Calculated properties

We ran r2SCAN meta-GGA on a (10-13) slab of YHfCoAs2 (P6_3mc, #186) (spin-paired calculation) (remark: may be polar) and found that its surface energy is 1.57 J/m2.
We ran r2SCAN meta-GGA on a (0001) slab of Y5Ge3 (P6_3/mcm, #193) and found that its surface energy is 1.19 J/m2.
When a (3 3 1) slab of Fe2Pd (Fd-3m, #227) is calculated with r2SCAN meta-GGA, the surface energy is 2.11 J/m2.
When a (1 1 2) slab of scheelite-type lutetium arsenate is calculated with r2SCAN meta-GGA, the surface energy is 1.18 J/m2.
When a (1 0 1) slab of LaIr2Ge2 (P4/nmm, #129) is calculated with r2SCAN meta-GGA, the surface energy is 1.41 J/m2.
We ran r2SCAN meta-GGA on the (101) surface of Ba2BiO4 (I4/mmm) and found that its surface energy is 0.45 J/m2.
When a (10-12) slab of Er5HgTl3 (P6_3/mcm, #193) is calculated with r2SCAN meta-GGA, the surface energy is 1.12 J/m2.
When a (1 0 0) slab of LiSrIn4 (Cmcm, #63) is calculated with r2SCAN meta-GGA, the surface energy is 0.58 J/m2.
We ran r2SCAN meta-GGA on a (0 0 1) slab of Sc2CoGa8 (P4/mmm, #123) (spin-paired calculation) and found that its surface energy is 1.10 J/m2.
We ran r2SCAN+rVV10 on the (102) surface of In2PbSe (I-42d) and found that its surface energy is 0.43 J/m2.
When a (1 0 0) slab of Ga4SnSb2Se (I-4, #82) is calculated with r2SCAN+rVV10, the surface energy is 0.72 J/m2.
When a (1 0 1) slab of HfSe2S (P2_1/m, #11) is calculated with r2SCAN+rVV10, the surface energy is 0.36 J/m2.
We ran r2SCAN meta-GGA on a (0001) slab of ordered Sc1.5In0.5N (P6_3/mmc, #194) and found that its surface energy is 1.67 J/m2.
We ran r2SCAN meta-GGA on the (011) surface of Fe4Ge3As (Pm) and found that its surface energy is 1.31 J/m2.
When a (0001) slab of MgIn5S8 (R-3m, #166) is calculated with r2SCAN meta-GGA, the surface energy is 0.30 J/m2.
We ran r2SCAN+rVV10 on a (10-14) slab of ZnGaSbTe (R3m, #160) and found that its surface energy is 0.73 J/m2.